Simulation summary

Ga₂O₃ (amorphous), Ga atom (bonded to 5 O; 3.77 Å from the defect) at an O vacancy holding two H (charge +2; as one H on metal and a hydroxyl; the missing O was bonded to 3 Ga; nearest metals Ga at 1.8 Å, Ga at 1.8 Å, Ga at 2.3 Å, Ga at 2.9 Å and Ga at 3.3 Å)
functional: HSE06 on r²SCAN geometries
remark: such values missed their lab check; a learned potential made the glass
⁷¹Ga quadrupole coupling constant (C_Q): -11.1 MHz

amorphous indium-gallium oxide (1:5 In:Ga), Ga atom (with a share of the trapped electrons; neighbours O at 1.89, 1.90 and 1.93 Å; nearest metal Ga at 2.56 Å; 1.77 Å from the defect) at an O vacancy (charge 0; the missing O was bonded to 3 Ga; nearest metals Ga at 1.5 Å, Ga at 1.8 Å, Ga at 2.4 Å, Ga at 2.9 Å and In at 3.6 Å)
functional: r2SCAN
remark: such values missed their lab check; a learned potential made the glass
⁷¹Ga quadrupole coupling constant (C_Q): -23.0 MHz
quadrupolar asymmetry parameter η_Q: 0.58

amorphous In-Ga-Zn-O (In:Ga:Zn = 2:1:3), Ga atom (bonded to 4 O at 1.83 to 1.87 Å) (the higher in coupling of 2 such), defect-free, melt-quenched sample 4
functional: HSE06 on r²SCAN geometries
remark: such values missed their lab check; a learned potential made the glass
⁷¹Ga quadrupole coupling constant (C_Q): 15.1 MHz

amorphous gallium-zinc oxide (1:1 Ga:Zn), Ga atom (bonded to 4 O and 1 H; to 5 O without the defect; 2.10 Å from the defect) at an O vacancy holding one H (charge +1; as H on metal; the missing O was bonded to 2 Ga and 2 Zn; nearest metals Ga at 1.8 Å, Ga at 2.1 Å, Zn at 2.4 Å, Zn at 2.4 Å and Zn at 3.5 Å)
functional: r2SCAN
remark: such values missed their lab check; a learned potential made the glass; the sign means little, as η is near 1
⁷¹Ga quadrupole coupling constant (C_Q): -34.1 MHz
quadrupolar asymmetry parameter η_Q: 0.97

amorphous Ga-Zn oxide (Ga:Zn = 2:1), Ga atom (bonded to 4 O; to 5 O without the defect; 3.47 Å from the defect) at interstitial H (charge +1; as a hydroxyl; nearest metals Zn at 2.4 Å, Zn at 2.5 Å, Ga at 2.6 Å, Zn at 2.7 Å and Ga at 3.0 Å)
functional: r2SCAN
remark: such values missed their lab check; a learned potential made the glass; includes a lasting rearrangement of the glass
⁷¹Ga quadrupole coupling constant (C_Q): -8.3 MHz
quadrupolar asymmetry parameter η_Q: 0.67

amorphous In-Ga-Zn-O (In:Ga:Zn = 2:3:1), Ga atom (bonded to 4 O; 3.22 Å from the defect) at an O vacancy holding one H (charge +1; as H on metal; the missing O was bonded to 2 Ga and 1 Zn; nearest metals Ga at 1.7 Å, Zn at 2.2 Å, Ga at 2.2 Å, Zn at 2.8 Å and Ga at 3.2 Å)
functional: HSE06 on r²SCAN geometries
remark: such values missed their lab check; a learned potential made the glass; includes a lasting rearrangement of the glass
⁷¹Ga quadrupole coupling constant (C_Q): 15.2 MHz

amorphous In-Ga oxide (In:Ga = 2:1), Ga atom (bonded to 4 O at 1.83 to 1.89 Å), defect-free, quenched sample 7
functional: HSE06 on r²SCAN geometries
remark: such values missed their lab check; a learned potential made the glass; the sign means little, as η is near 1
⁷¹Ga quadrupole coupling constant (C_Q): 14.0 MHz

amorphous gallium-zinc oxide (5:1 Ga:Zn), Ga atom (bonded to 5 O; to 4 O without the defect; 3.15 Å from the defect) at an O vacancy holding one H (charge +1; as H on metal; the missing O was bonded to 3 Ga; nearest metals Ga at 1.7 Å, Ga at 2.7 Å, Ga at 2.8 Å, Ga at 3.1 Å and Ga at 3.4 Å)
functional: LAK on r²SCAN geometries
remark: such values missed their lab check; a learned potential made the glass
⁷¹Ga quadrupole coupling constant (C_Q): -15.5 MHz